formula, system, theory, remark, height of the ruthenium atom over the uppermost atoms of the pristine surface [Å], shift of Ru from its lattice site [Å], Ru–Si NN distance [Å], Ru–Ti NN distance [Å], atoms-in-molecules (AIM) charge of ruthenium [e], maximum host-atom displacement [Å]
substitutional Ru replacing one Si atom at a depth of 5.4 Å beneath the Si-terminated C49-TiSi2(021) surface, b the longest axis and a the shortest, rev-vdW-DF2, the real surface would probably be partly covered by its own adatoms, -5.64, 0.53, 2.50, 2.62, -0.89, 0.32